crystal	space group	measured	theory	result
tetragonal LiI (lithium iodide)	I4/mmm, #139	LiI (Fm-3m): density = 4.08 g/cm³ (theoretical density)	r²SCAN+D4	ρ 4.03 g/cm^3; energy above the lowest-energy combination of other phases 28 meV/atom
rhombohedral ordered YInTe1.5Se0.5	R3m, #160	-	r2SCAN	ρ 5.52 g/cm^3; energy above the lowest-energy combination of other phases 47 meV/atom; energy of cohesion 4.04 eV atom⁻¹
orthorhombic Mg2ReC2	Pnma, #62	-	r2SCAN	ρ 6.20 g/cm^3; energy above the lowest-energy combination of other phases 233 meV/atom; energy of cohesion 5.00 eV atom⁻¹; electronic DOS g(EF) 0.26 per eV per atom
inverse Heusler Fe2CoAl	-	-	r2SCAN	ρ 7.06 g/cm^3; energy above the lowest-energy combination of other phases 70 meV/atom; energy of cohesion 4.63 eV atom⁻¹; electronic DOS g(EF) 0.80 per eV per atom
tetragonal CdV4O9	P4/n, #85	-	r²SCAN+U	ρ 4.51 g/cm^3; energy above the lowest-energy combination of other phases 23 meV/atom
tetragonal Ra2PbTiO6	P4mm, #99	-	r2SCAN	ρ 8.89 g/cm^3; energy above the lowest-energy combination of other phases -5 meV/atom; energy of cohesion 5.32 eV atom⁻¹
monoclinic Sr3Hg3Sb4	P2/m, #10	-	r2SCAN	ρ 6.64 g/cm^3; energy above the lowest-energy combination of other phases 49 meV/atom; energy of cohesion 2.37 eV atom⁻¹; electronic DOS g(EF) 0.01 per eV per atom
HfTiN2	P63/mmc	-	r2SCAN	ρ 9.91 g/cm^3; energy above the lowest-energy combination of other phases 53 meV/atom; energy of cohesion 7.03 eV atom⁻¹; electronic DOS g(EF) 0.27 per eV per atom